Computed values

[r²SCAN] TlRbAs2O6 (C2/c, #15): computed least direct gap = 4.09 eV, computed band gap with spin-orbit coupling = 3.47 eV
[r2SCAN shifted to the HSE06 gap] PbCsAsO4 (P21/m, #11): refractive index at 589 nm (nearly perpendicular to the ab plane) = 1.80, refractive index at 589 nm (along b) = 1.82, refractive index at 589 nm (at 6° from a) = 1.84
[r²SCAN] Bi2Zr3Hf (Cmmm, #65): permittivity at 633 nm (ε1) = -0.41, permittivity at 633 nm (ε2) = 20
[r²SCAN] Ti4SiN2 (Cmcm): permittivity at 633 nm (ε1) = -1.8, permittivity at 633 nm (ε2) = 19
[r2SCAN+rVV10] Rb2CsHTe (P4/mmm, #123): mean electron effective mass = 0.43 m_e
[r²SCAN] CaBr2·6H2O (P321, #150): r2SCAN gap without the coupling = 4.64 eV
[r²SCAN] CoTi10As5 (I422, #97): field gradient Vzz (Co) = 5.49 ×10²¹ V/m², field gradient's asymmetry (Co) = 0.01, quadrupole coupling size (Co) = 55.8 MHz, highest NQR line (Co) = 11.9 MHz
[r²SCAN] Zn2Pd5Ca2Sb (P4/mbm, #127): electrons per atom (filled shells, Pd 4d) = 9.6, band centre from the Fermi level (filled shells, Pd 4d) = -3.27 eV, electrons per atom (filled shells, Zn 3d) = 10, band centre from the Fermi level (filled shells, Zn 3d) = -7.76 eV, electrons per atom (filled shells, Sb 5s) = 1.7, band centre from the Fermi level (filled shells, Sb 5s) = -9.79 eV
[HSE] LaUSe4 (C2/m): computed band gap = 1.7 eV
[r2SCAN+rVV10] C10H5Ag2N3O4 (Cc, #9): formation energy = -0.3 eV/atom
[r2SCAN+rVV10] ZnCs2Te2 (Ibam, #72): distance to the next valence band = 0.01 eV
[r²SCAN] In3AgSr2 (Cm, #8): states at the Fermi level = 0.50 per eV per atom